- Pt2CuAl (space group I4/mmm): PET-OMat-S (machine-learned potential) ΔHf -0.7 eV per atom
- triiron aluminide (Fe3Al) (space group Fm-3m): AM05 wavenumber of the lowest-lying optical phonon at the Brillouin zone centre (negative if imaginary) 231.4 cm-1